According to harmonic transition-state theory on r²SCAN+rVV10//rev-vdW-DF2, the reaction cyclo[C(C(CH)(CH3))CHCHC(CH3)CHCH]* → cyclo[C(C(C)(CH3))CHCHC(CH3)CHCH]* + H* on Ru(0001) (remark: the same calculation in rev-vdW-DF2 missed its lab check on barriers) has a log10(kf/s⁻¹) at 200 °C of 10.3, a log10(kf/s⁻¹) at 300 °C of 10.9, a log10(kf/s⁻¹) at 400 °C of 11.2 and a log10 kb (s⁻¹ per site, unit coverages) at 300 °C of 7.7.
According to rev-vdW-DF2 on r²SCAN+rVV10 geometries, one Xe atom in densified glassy SiO2 (remark: not checked against measurements; the glass is a bond-switching model) has an E_sol (most stable site, vs. free gas, < 0 if bound, median of 5 cells) of 0.88 eV.
At the HSE level, Ge migration by the vacancy mechanism in 4H-SiC (P63mc) (path: the lowest for long-range travel, on Si's site, paired with a vacancy of Si, charge 0) (remark: a rival form or path lies close; the pair may not be bound; the supercell may bias an open shell's anisotropy; not checked against measurements) shows a slope of migration energy vs. tensile biaxial strain in the (001) plane of -229 meV/%, a lowest (signed) strain coefficient of the migration energy among orientations, under uniaxial tension along [100] of -150 meV/% and a highest change in migration barrier per unit tensile strain over all orientations, uniaxial stress along [100] of 8 meV/%.
According to GGA-PBEsol, wurtzite AlN with Sc on 4.17% of the cation sites (stress-free, one quasi-random Al46Sc2N48 cell, single domain) has a stiffness coefficient C11 of 364 GPa, a stiffness coefficient C12 of 137 GPa, a stiffness coefficient C13 of 112 GPa, a stiffness coefficient C33 of 329 GPa and a stiffness coefficient C44 of 108 GPa.
According to r²SCAN+rVV10, an unsupported (101) nanosheet comprising 6 cationic layers of t-HfO2 (P42/nmc) (indexed on a 3.6 × 3.6 × 5.2 Å cell, bare, doped with 1 N for O and 1 F for O per 45 Å² cell, dopants in the outermost cation layer) (remark: this method missed its lab check; the doped film is only metastable; the doped film is only metastable with the dopants in the middle) has a segregation energy relative to dopants at the film center (negative when segregation is favored) of -0.931 eV per N.
At the r²SCAN with HSE06 band edges level, an interstitial zinc atom (Zn_i) in calcium fluoride (#225) (μi = μi(pure element) for every species) (remark: a lower state may be missing; not checked against measurements) shows a ΔHf (EF = E_VBM + Eg/2) of 2.19 eV and an energetically most favorable charge state, Fermi level halfway between VBM and CBM of 2 e.
At the GGA-PBEsol level, cation-deficient wurtzite ZnO with 2.08% of cation sites vacant to compensate Ga on 4.17% of cation sites (single-domain, fully relaxed Zn45Ga2O48 supercell, one special quasi-random structure) (remark: not checked against measurements) shows a stiffness coefficient C11 of 191 GPa, a stiffness coefficient C12 of 115 GPa, a stiffness coefficient C13 of 101 GPa, a stiffness coefficient C33 of 202 GPa and a stiffness coefficient C44 of 35 GPa.
According to r²SCAN, an O atom (bonded to 4 In at 2.12 to 2.19 Å) in non-crystalline In–Ga–Zn oxide with [In]:[Ga]:[Zn] = 5:1:3 (pristine, quenched model 4) (remark: such values missed their lab check; a learned potential made the glass) has a ¹⁷O NMR quadrupolar coupling parameter C_Q of 2.60 MHz and an EFG asymmetry parameter η of 0.69.
At the LC-ωPBE-D3(BJ)/SMD//B3LYP-D4 level, the cleavage of the Si–Si bond in the Si cluster model Si(SiH3)2(OH)-SiH3 by HF in water (no further explicit waters, etchant at 1 mol/L, direct path with no adduct) (remark: this method missed its lab check) shows a Gibbs energy of activation at 25 °C taken as the largest increase from the reactants or any preceding minimum of 165.7 kJ mol⁻¹ and a base-10 logarithm of the per-bond Eyring rate in s⁻¹ at 25 °C and an etchant concentration of 1 mol L⁻¹ of -16.2.
At the harmonic transition-state theory on optB88-vdW//rev-vdW-DF2 level, BO* → B* + O* on Si-terminated TiSi2(111) in the C54 structure (remark: the same calculation in rev-vdW-DF2 missed its lab check on barriers; the surface itself rearranges) shows a log10(kf/s⁻¹) at 200 °C of 1.3, a log10(kf/s⁻¹) at 300 °C of 3.1, a log10(kf/s⁻¹) at 400 °C of 4.3 and a log10 kb (s⁻¹ per site, unit coverages) at 300 °C of 1.3.
According to DD-r²SCAN, silver on the gallium site (Ag_Ga) in gallium(III) nitride (total spin moment of 3 μB in the +1 charge state and 2 μB in the 0 charge state) has an ε(0/+1) − Ev of 0.93 eV and an Ec − ε(0/+1) of 2.76 eV.
According to rev-vdW-DF2, the reaction cod* → cyclo[CCH2CH2CHCHCH2CH2CH]* + H* on Rh(211) (cod: 1,5-cyclooctadiene) (remark: not checked against measurements) has a surface reaction energy ΔE, each adsorbate in its own cell of -0.22 eV.
According to PBEsol ΔSCF on r²SCAN+rVV10 geometries, a surface Al atom (bonded to 3 N, and to O of the adsorbate; 0.1 Å above the adsorbate-free surface's top heavy atom) beside the adsorbed product of the step MoO2Cl2 → MoO2Cl* + Cl* on clean AlN(10-10) slab (surface coverage 1.08 nm⁻²) (remark: its lab check passed, but had no case like this; the product may have lower forms) has a XPS chemical shift of Al 2p3/2 from the substrate component of 0.77 eV.
According to B3LYP-D4/C-PCM, the first intermediate in the aqueous cleavage of the Si-O bond of SiF3-OGe(OH)3 (a cluster model of SiGe's oxide) by OH⁻ (3 further explicit waters, etchant at 1 mol/L, associative path; at this point: adduct) has a silicon–oxygen separation along the bond to the leaving group of 1.659 Å.
According to r²SCAN, an In atom (bonded to 5 O; to 6 O without the defect; 2.35 Å from the defect) at an O vacancy (charge +2; the missing O was bonded to 1 In and 2 Ga; nearest metals Ga at 1.6 Å, Ga at 2.1 Å, In at 2.3 Å, In at 3.3 Å and Zn at 3.6 Å) in a-InGaZnO4 obtained at a quenching rate of 270 K ps⁻¹ (remark: such values missed their lab check, which had only other elements; a learned potential made the glass; includes a lasting rearrangement of the glass) has an indium-115 quadrupolar coupling C_Q of 160 MHz and an EFG asymmetry parameter η of 0.40.
At the r²SCAN+rVV10 level, a neutral Sn atom on Ga's site in H-covered GaN(0001)-(2×2) surface with N adatoms (cell cross-section 1.05 nm² parallel to the surface) (remark: the dopant has lost some of that site's bonds; the polar slab has an unscreened field) shows a Bader charge of the Sn atom (in the third atomic layer) of 1.47 e.
At the PBEsol + Boltzmann transport with a constant mean free path level, Lu4Rh7Ge6 (Im-3m) (r2SCAN structure) (remark: not checked against measurements) shows a three-axis average of the transverse orbital MR at a field-mean free path product of 100 T nm of 2.7 %, a three-axis average of the transverse orbital MR at a field-mean free path product of 1000 T nm of 62 %, a longitudinal Lorentz-force magnetoresistance Δρ/ρ0 (three-axis mean, B × mean free path = 100 T nm) of 1.4 % and a longitudinal Lorentz-force magnetoresistance Δρ/ρ0 (three-axis mean, B × mean free path = 1000 T nm) of 19 %.
According to r²SCAN-D4//ωB97X-D3(BJ), the gas-phase dissociative ionization e⁻ + Hguan → (CH3)2CHNHC(N(CH3)2)NC(CH3)2⁺ + H + 2 e⁻ (parent molecule: N,N'-diisopropyl-N'',N''-dimethylguanidine) has a thermodynamic energy threshold E_thr at 0 K of 7.85 eV.
According to HSE, diffusion of gallium-site titanium via gallium vacancies in β-gallium(III) oxide (path: the lowest for long-range travel along one line, charge -2) (remark: not checked against measurements) has an activation energy for migration of 2.59 eV, a migration volume (positive if pressure raises the barrier) of 4.6 Å^3, a slope of migration energy vs. tensile biaxial strain in the (001) plane of -9 meV/% and a dE_m/dε (uniaxial stress ∥ [100], tensile ε > 0) of 70 meV/%.
At the LDA level, In,Ta-codoped polar orthorhombic HfO2 (Pca2₁) with 6.25% In and 6.25% Ta on the cation sites (stress-free, single Hf28In2Ta2O64 special quasirandom structure, collective polarization reversal through the nonpolar tetragonal intermediate) (remark: the same calculation in r2SCAN+rVV10 missed its lab check; real films switch at far lower fields) shows an intrinsic coercive field from the maximum slope of the switching path, forward of 17.7 MV/cm and a backward intrinsic coercive field (maximum-slope estimate from the switching path) of 18.0 MV/cm.
According to LDA, ytterbium-doped wurtzite AlN (4.17% of cation sites) (fully relaxed Al46Yb2N48 supercell, one special quasi-random structure) (remark: the same calculation in r2SCAN+rVV10 missed its lab check) has a piezoelectric coupling coefficient kt^2 of 9.0 %.
According to RPBE//rev-vdW-DF2, the reaction RhCp(CO)2(g) + 17/14 Al(CH3)3(g) + 1/2 H2(g) → RhAl(s) + 3/14 Al(CH3)2Cp(g) + CpH(g) + 2 CO(g) + 15/7 CH4(g) (remark: this method missed its lab check, putting depositions too far uphill) has an E_elec(products) − E_elec(reactants) of -1.66 eV, a free energy change of the reaction at 200 °C, 1 bar of each gas of -3.00 eV, a free energy change of the reaction at 300 °C, 1 bar of each gas of -3.27 eV and a free energy change of the reaction at 400 °C, 1 bar of each gas of -3.54 eV.
At the r²SCAN+rVV10 level, the reaction NMe3 → C3H8N* + H* (by C-H scission, with the H going to the surface's N; NMe3 = trimethylamine) on TiN (100), bare (cell footprint 1.16 nm²) shows a q_Bader of the reacting Ti atom at the transition state of 1.89 e, a q_Bader of the reacting N atom at the transition state of -1.72 e, a q_Bader of the reacting C atom at the transition state of -0.07 e and a q_Bader of the reacting H atom at the transition state of 0.35 e.
According to a mean-field microkinetic model on optB88-vdW//rev-vdW-DF2 (worse than guessing on published processes), TaSi2-on-TaSi2(10-12) thermal ALD (Si-terminated starting surface, TaBr5 pulse then Si2H6 pulse) (doses: 10 Pa for 2 s then 100 Pa for 10 s, with 5 s purges) (remark: this model missed its lab check; some by-products' volatility is assumed; saturation is unsure, as dense layers rebuild the surface; etching; that may be false, as this functional puts deposition too far uphill; the amount may depend on the film's assumed reach) has a net Si deposition per ALD cycle at 400 °C of -3.9 atoms/nm² and a net Ta deposition per ALD cycle at 400 °C of -1.9 atoms/nm².